We ran DFT (r2SCAN) on 1T-PdS2 [P-3m1] and found that its shear modulus of elasticity is 19 GPa and its elastic modulus is 48 GPa.
We ran DD-RSH-CAM on BeSiP2 [I-42d] and found that its calculated lowest direct band-to-band transition energy minus band gap in DD-RSH-CAM is 0.00 eV.
When Zn₁₆Al₁₆O₁₅N₁₆Se [Cm] is calculated with r2SCANh, the heat of formation is -1.6 eV atom⁻¹.
We ran the study of a defect (r2SCAN+rVV10, against HSE06's band edges) on a silicon dopant on a sulfur site (SiS) in cinnabar (HgS) and found that its ΔEf of the defect at midgap under optimal growth conditions for its formation is 3.02 eV.
When Zr₂MnFe₃ [R3̄m] is calculated with DFT (r2SCAN), the shear modulus of elasticity is 82 GPa and the elastic modulus is 205 GPa.
We ran the study of a defect (r2SCAN, against HSE06's band edges) on the hydrogen interstitial (Hᵢ) in beta-ZnP₂ [P2₁/c] and found that its ΔEf of the defect at midgap under optimal growth conditions for its formation is 1.75 eV.
When beta-BiF₃ is calculated with DFT (r2SCAN), the degree of elongation of the equilibrium particle shape is 1.02, the flatness of the equilibrium crystal habit is 1.12, the Wulff area ratio A_{hkl}/A_total for the dominant form is 33 %, the average surface energy of the equilibrium crystal shape is 0.46 J/m², the formation energy of a 5 nm nanoparticle is -2.562 eV atom⁻¹ and the particle sphericity from the Wulff construction is 0.95.
When a (101)-oriented surface of K₂Cu₂SnTe₄ [Ibam] is calculated with r2SCAN+rVV10, the surface formation energy is 0.3 J/m².
We ran DFT (r2SCAN) on Zr₄Cu₃ [I4/mmm] and found that its heat of formation is -0.1 eV atom⁻¹.
We ran hybrid DFT (HSE06) on LuCuO2 [R-3m] and found that its calculated lowest direct bandgap is 4.09 eV, its calculated electronic band gap Eg with SOC included is 3.84 eV, its ρ_calc is 7.65 g/cm^3 and its energy relative to competing phases is -6 meV/atom.
When CdAlSbTe [R3m] is calculated with HSE06 with spin-orbit coupling, the bandgap calculated using HSE06 with SOC is 1.75 eV, the ΔSO (HSE06+SOC) is 0.817 eV, the HSE06 spin splitting at the valence band maximum is 0.000 meV, the HSE06 linear spin-splitting constant α_VBM is 0.02 eV Å, the Rashba character of the spin texture around the valence band maximum in HSE06 is 0.00 % and the HSE06 spin splitting at the conduction band minimum is 0.000 meV.
When a (211)-oriented surface of L21 Au₂ZrIn is calculated with DFT-PBEsol, the surface formation energy is 1.3 J/m².
When a (001)-oriented surface of CaSc₂O₄ [Pnma] is calculated with DFT (r2SCAN), the molecular adsorption energy of H₂ with the functional used is -0.16 eV.
We ran r2SCAN+rVV10 on CsTbZnSe₃ [Cmcm] and found that its bulk modulus B is 29 GPa.
When AgCSO3F3 [R-3] is calculated with an optimally tuned hybrid (PBE-based, with a spin-orbit correction), the calculated difference between the minimum direct gap and the fundamental gap with the optimally tuned hybrid functional is 0.61 eV.
We ran DFT (r2SCAN) on a (101̄4)-oriented surface of KNaBi₂Ti₄O₁₂ [R3] (remark: perhaps lowered by a distortion) and found that its surface formation energy is 0.8 J/m².
When CuSn₂ [Fm3̄m] is calculated with DFT (r2SCAN), the ρ_calc is 7.53 g/cm^3, the energy relative to competing phases is 92 meV/atom, the atomisation energy per atom is 3.38 eV atom⁻¹ and the electronic density of states at the Fermi level N(EF) is 0.36 per eV per atom.
We ran DFT (r2SCAN) on a (131)-oriented surface of PrNiSi₂ [Cmcm] (spin polarization neglected) and found that its surface formation energy is 1.4 J/m².
We ran hybrid DFT (HSE06) on distorted perovskite CaHfS₃ and found that its calculated band gap Eg is 2.3 eV.
We ran G0W0@r2SCAN on HfZrO4 [P-4m2] (start: r²SCAN) and found that its G0W0-corrected r2SCAN minimum direct band gap is 6.46 eV and its smallest vertical gap minus band gap by single-shot GW on r2SCAN orbitals is 0.08 eV.
We ran DFT (r2SCAN) on a (010)-oriented surface of Zn₁₅RhO₁₆ [Cm] and found that its surface formation energy is 1.1 J/m².
When SmCuO₂ [R3̄m] is calculated with DFT (r2SCAN), the bulk modulus B is 123 GPa.
We ran r2SCAN, against HSE06's band edges on a palladium dopant on an aluminum site (PdAl) in ZnAlPSe [R3m] and found that its donor CTL below the CB minimum is 2.23 eV, its acceptor energy level EA measured from the top of the valence band is 1.23 eV and its distance of the deepest charge transition level from the closer band edge is 1.23 eV.
We ran r2SCAN+U on Mn₁₅SnO₄F₂₄ [Cm] and found that its volume is 12 Å3/atom.